| Formula | Space group | System | Functional | Remark | Effective mass of electrons [mₑ] | expt. |
|---|---|---|---|---|---|---|
| PbH$_2$ (lead dihydride) | P4$_1$2$_1$2 | - | LDA | - | 0.42 | - |
| Bi1 Nb1 O6 Pb2 | Amm2 | +1% uniaxial strain along [001] | PBE | doubtful: the k-points may have missed a band edge, or a crossing of bands | 0.64 | - |
| ordered Sn$_{0.2}$Si$_{0.8}$C | Imm2 | - | GFN1-xTB (tight binding) | doubtful | 0.44 | - |
| ordered Ge$_{0.5}$Sn$_{0.5}$O$_2$ | Cmmm | - | r2SCAN | - | 0.22 | - |
| Mo3 S1 Se7 W1 | - | 2D slab | LAK | - | 0.47 | - |
| Ga5P2As3 | I-4m2 | +0.5% uniaxial strain along [100] | vdW-DF-C09 | - | 0.04 | - |
| Ga2 In2 S1 Se3 | P3m1 | - | LDA | - | 0.08 | - |
| TiSiO$_4$ (titanium orthosilicate) | Cmmm | - | PW91 | - | 0.84 | - |
| chalcopyrite CuAlS2 | I-42d | - | PBE+D3(BJ) | - | 0.21 | electron mass 0.12 m_e (single crystal, exciton reflectivity analysis) |
| Mo4 S6 Se1 Te1 | Pm | at 8 GPa | GLLB-SC | doubtful: the gap is so narrow that the bands may be inverted | 0.62 | - |
| Cd1 S2 Se1 Zn2 | Imm2 | on the lattice of MgZn2S2Se | PBEsol | - | 0.13 | - |
| ZnGeO2 | P4mm | on the lattice of PtGeO2 | LDA | - | 0.53 | - |
| Pb$_2$ZrTiO$_6$ (PZT 50/50) | I4mm | - | GLLB-SC | doubtful | 1.08 | - |
| matlockite (PbFCl) | P4/nmm | at 1 GPa | PBE | - | 0.43 | - |
| Hf1 O9 Pb3 Ti2 | Cmmm | - | LDA | - | 0.68 | - |
| As1 F8 Ta1 | Cmmm | - | PBE+D3(BJ) | doubtful: the result may have an error that comes from the set-up or the analysis | 1.84 | - |
| HfZrGe2O8 | I-4 | - | PBE | - | 0.77 | - |
| ordered Hf$_{0.4}$Zr$_{0.6}$O$_2$ | R$\bar{3}$m | - | LAK | - | 1.08 | - |
| GeSi11 | P-4m2 | +2.4% biaxial strain in the (001) plane | r2SCAN | - | 0.27 | - |
| Cd3 Hg1 S6 Zn2 | P3m1 | - | PBE | - | 0.11 | - |
| ordered Sc$_{0.8}$In$_{0.2}$N | C2/m | -1.5% uniaxial strain along [010] | PBEsol | - | 0.39 | - |
| ordered Ge$_{0.5}$Si$_{0.5}$O$_2$ | C2 | -1.5% uniaxial strain along [001] | PBEsol | - | 0.63 | - |
| InAl2Sb3 | P1 | - | PBE | doubtful: it relaxed to a cell whose proportions differ from the given one's by over 8% | 0.04 | - |
| Ba2 O9 Sn3 Sr1 | Cmmm | - | RPBE | - | 0.15 | - |